Within r²SCAN+rVV10, a surface Ti atom (bonded to 5 O, and to O of the adsorbate; 1.2 Å below the adsorbate-free surface's top heavy atom; one of 2 alike) beside reacted acetylacetone (enol) (split into C5H7O2 (on Ti) and H (on O)) on bare rutile TiO2(110) (coverage 0.87 per nm²) (remark: other products may be lower) is found to have a minimum Ti–O bond length of 1.93 Å, a longest Ti–O bond length of 1.98 Å and a Ti–O(ads) bond length of 1.98 Å.
Within HSE06, Al on Ge's site next to a vacancy of O in α-quartz GeO2 (P3121) (charge 0, spin 1/2, about C1 symmetry, nucleus: O with 2 Ge at 1.73 to 1.77 Å, 1.77 Å from the atom with the most spin) is found to have a ¹⁷O principal hyperfine coupling constant (smallest in magnitude) of -91.0 MHz, an oxygen-17 hyperfine interaction tensor eigenvalue with the middle absolute value of -91.6 MHz, a ¹⁷O HFC principal value A_ii (greatest in magnitude) of -129 MHz and a core-polarization contribution to the ¹⁷O isotropic hyperfine coupling constant of 7.93 MHz.
Within ωB97M-V//ωB97X-D3(BJ), the product complex of the gas-phase protolysis Nb((CH3)3CN)(N(CH3)2)3 + (CH3)3CNH2 → Nb((CH3)3CNH)((CH3)3CN)(N(CH3)2)2 + HN(CH3)2 (singlet) (remark: not checked against measurements) is found to have an enthalpy relative to the separated reactants at 298 K of -34.8 kJ mol⁻¹.
layered hexagonal (held flat) BeO (stress-free) was studied in r²SCAN+rVV10, where its lattice parameter a equals 2.684 Å and its c-axis lattice parameter equals 5.193 Å.